A Zn atom (bonded to 3 O; to 4 O without the defect; 1.77 Å from the defect) at an O vacancy (charge 0; the missing O was bonded to 1 Ga and 3 Zn; nearest metals Ga at 1.6 Å, Zn at 1.8 Å, Zn at 1.8 Å, Zn at 3.1 Å and Ga at 3.4 Å) in a-InGaZnO4 (cooling rate 3 K/ps) was studied in r2SCAN (remark: not checked against measurements; a learned potential made the glass; with the core hole its sign may differ), where its initial-state chemical shift of the Zn 1s binding energy from its mean in the defect-free film equals 1.03 eV and its change in the atom's initial-state Zn 1s binding energy on introducing the defect equals 0.72 eV.